At the r²SCAN+rVV10 level, the reaction [C2H3O2]* + Hf(OtBu)4 → OtBu* + [C2H3O2]Hf(OtBu)3 (Hf(OtBu)4 = tetrakis(tert-butoxo)hafnium) at a full inhibitor layer of acetic acid (bound by AcOH + OH* → C2H3O2* + H2O; 3.4 per nm²) on amorphous SiO2 with 4.1 OH per nm² (1.45 nm² cell) (remark: an unconfirmed saddle; one patch of a glass that a learned potential made; the slab has a lower form) shows a Bader charge of the reacting Si atom at the transition state of 3.31 e and a Bader charge of the reacting Hf atom at the transition state of 2.68 e.